Formula	Symmetry	System	Method	Result
Hf₆ScN₈	Fm3̄m, No. 225	Ir as a dilute alloying solute	r2SCAN	solution enthalpy ΔH_sol of iridium 1.88 eV; enthalpy of solution of Ir at saturation 2.22 eV; relaxation volume of the Ir solute -2.6 Å3
Zr5C4	R-3m	dilute Ir solute	r2SCAN	solution enthalpy ΔH_sol of iridium 0.80 eV; enthalpy of solution of Ir at saturation 2.65 eV; relaxation volume of the Ir solute 12.3 Å3
MgSi	P21/m	dilute Ir solute	r2SCAN	solution enthalpy ΔH_sol of iridium -1.45 eV; enthalpy of solution of Ir at saturation 0.51 eV; relaxation volume of the Ir solute 1.9 Å3
Ta₃B₂	P4/mbm, No. 127	Ir as a dilute alloying solute	r2SCAN	solution enthalpy ΔH_sol of iridium -0.19 eV; enthalpy of solution of Ir at saturation 1.46 eV; relaxation volume of the Ir solute -4.1 Å3
C40 TaSi₂	-	Ir as a dilute alloying solute	r2SCAN	solution enthalpy ΔH_sol of iridium -0.02 eV; enthalpy of solution of Ir at saturation 1.75 eV; relaxation volume of the Ir solute -4.2 Å3; Ir–vacancy binding energy 0.87 eV
Ti4N	Cmmm	dilute Ir solute	r2SCAN	solution enthalpy ΔH_sol of iridium -0.63 eV; enthalpy of solution of Ir at saturation 1.83 eV; relaxation volume of the Ir solute -4.6 Å3
Co6AlSi	P4/mmm	dilute Ir solute	r2SCAN	solution enthalpy ΔH_sol of iridium -0.29 eV; enthalpy of solution of Ir at saturation 0.76 eV; relaxation volume of the Ir solute 5.6 Å3
Hf₄BN₃	Pm3̄m, No. 221	Ir as a dilute alloying solute	r2SCAN	solution enthalpy ΔH_sol of iridium 2.95 eV; enthalpy of solution of Ir at saturation 4.96 eV; relaxation volume of the Ir solute 18.4 Å3
CoRu	Pmma	dilute Ir solute	r2SCAN	solution enthalpy ΔH_sol of iridium -0.34 eV; enthalpy of solution of Ir at saturation -0.10 eV; relaxation volume of the Ir solute 4.3 Å3